DFT results

ordered In₀.₁₂₅Ga₀.₇₅Al₀.₁₂₅ (No. 38)
functional: r2SCAN meta-GGA
Bader volume averaged over In sites: 22.2 Å^3
Bader volume averaged over Ga sites: 19.1 Å^3
Bader volume averaged over Al sites: 15.2 Å^3

Ni₃(BO₃)₂ (No. 58)
functional: r2SCAN+U
Bader volume averaged over Ni sites: 9.0 Å^3
Bader volume averaged over B sites: 1.4 Å^3
Bader volume averaged over O sites: 11.8 Å^3

BiIn₂AlSe₆ (No. 15)
functional: r2SCAN+rVV10
Bader volume averaged over Bi sites: 25.3 Å^3
Bader volume averaged over In sites: 19.9 Å^3
Bader volume averaged over Al sites: 6.9 Å^3
Bader volume averaged over Se sites: 36.1 Å^3

Mn₄CoGaN₂ (No. 187)
functional: r2SCAN meta-GGA
Bader volume averaged over Mn sites: 10.1 Å^3
Bader volume averaged over Co sites: 14.7 Å^3
Bader volume averaged over Ga sites: 16.8 Å^3
Bader volume averaged over N sites: 9.7 Å^3

Zr3Al2O (P4132)
functional: r2SCAN meta-GGA
Bader volume averaged over Zr sites: 16.5 Å^3
Bader volume averaged over Al sites: 19.9 Å^3
Bader volume averaged over O sites: 10.7 Å^3

Y₁₁Pd₄Al₉ (No. 65)
functional: r2SCAN meta-GGA
Bader volume averaged over Y sites: 17.0 Å^3
Bader volume averaged over Pd sites: 26.4 Å^3
Bader volume averaged over Al sites: 27.8 Å^3

Sr₂LaPaS₆ (No. 146)
functional: r2SCAN+rVV10
Bader volume averaged over Sr sites: 20.2 Å^3
Bader volume averaged over La sites: 21.4 Å^3
Bader volume averaged over Pa sites: 18.8 Å^3
Bader volume averaged over S sites: 34.1 Å^3

Lu₃NiRh₂ (No. 123)
functional: r2SCAN meta-GGA
Bader volume averaged over Lu sites: 14.1 Å^3
Bader volume averaged over Ni sites: 20.3 Å^3
Bader volume averaged over Rh sites: 23.4 Å^3

C₁₄H₂₄Cu₂O₁₈ (No. 2)
functional: r2SCAN+rVV10
Bader volume averaged over Cu sites: 10.6 Å^3
Bader volume averaged over H sites: 2.4 Å^3
Bader volume averaged over C sites: 8.3 Å^3
Bader volume averaged over O sites: 16.6 Å^3

FePd8Ga2 (C2/m)
functional: r2SCAN meta-GGA
Bader volume averaged over Fe sites: 11.2 Å^3
Bader volume averaged over Pd sites: 15.9 Å^3
Bader volume averaged over Ga sites: 11.2 Å^3

Sr₂CrO₄ (No. 33)
functional: r2SCAN+U
Bader volume averaged over Sr sites: 17.0 Å^3
Bader volume averaged over Cr sites: 8.1 Å^3
Bader volume averaged over O sites: 15.5 Å^3

Tl₂BaRuF₈ (No. 10)
functional: r2SCAN meta-GGA
Bader volume averaged over Tl sites: 30.1 Å^3
Bader volume averaged over Ba sites: 25.5 Å^3
Bader volume averaged over Ru sites: 10.7 Å^3
Bader volume averaged over F sites: 15.2 Å^3